Computed values

the orthorhombic Sc5Pd4Pt5ZnSn4(010) surface [Imm2, #44] was studied in r2SCAN meta-GGA, where its work function Φ equals 3.99 eV.